Calculated properties

Task: estimate the r2SCAN+rVV10 result for C10H12N2O3S (space group #2).
Answer: mean electron effective mass 7.90 m_e